DFT results

With r2SCAN molecular dynamics, we obtain for a recoiling Si atom in Si [Fd-3m] (bonded to 4 Si, 144-atom cell at 0 K, kicked along [0.84 -0.49 -1], 15° from pointing at a bonded neighbour, on a line that passes 0.6 Å from the Si atom 2.3 Å ahead) a greatest distance of the primary recoil atom from its original site for an initial kinetic energy of 6.91 eV of 0.81 Å, a greatest distance of the primary recoil atom from its original site for an initial kinetic energy of 8.29 eV of 0.88 Å, a greatest distance of the primary recoil atom from its original site for an initial kinetic energy of 9.95 eV of 0.97 Å, a greatest distance of the primary recoil atom from its original site for an initial kinetic energy of 11.9 eV of 1.15 Å, a greatest distance of the primary recoil atom from its original site for an initial kinetic energy of 13.1 eV of 1.32 Å and a greatest distance of the primary recoil atom from its original site for an initial kinetic energy of 14.3 eV of 1.57 Å.

With r2SCAN molecular dynamics, we obtain for the N PKA in Si3N4 (β-Si3N4 structure, PKA off the threefold axes with 3 Si neighbors, 182-atom supercell, 0 K, recoil direction ~3° from [0001] and 34° from the direction to a bonded neighbor, impact parameter 0.1 Å with the N atom 2.9 Å ahead) a greatest distance of the primary recoil atom from its original site for an initial kinetic energy of 27.1 eV of 2.48 Å and a greatest distance of the primary recoil atom from its original site for an initial kinetic energy of 29.7 eV of 2.44 Å.

With r2SCAN molecular dynamics, we obtain for the Mg PKA in MgO [#225] (PKA coordinated by 6 O, 184-atom supercell, 0 K, recoil direction [-1 -0.15 0.14], 12° from the direction to a bonded neighbor, impact parameter 0.4 Å with the O atom 2.0 Å ahead) a greatest distance of the primary recoil atom from its original site for an initial kinetic energy of 11.9 eV of 0.99 Å, a greatest distance of the primary recoil atom from its original site for an initial kinetic energy of 17.2 eV of 1.14 Å, a greatest distance of the primary recoil atom from its original site for an initial kinetic energy of 24.8 eV of 1.35 Å, a greatest distance of the primary recoil atom from its original site for an initial kinetic energy of 35.7 eV of 1.66 Å, a greatest distance of the primary recoil atom from its original site for an initial kinetic energy of 42.8 eV of 1.85 Å and a greatest distance of the primary recoil atom from its original site for an initial kinetic energy of 51.4 eV of 2.07 Å.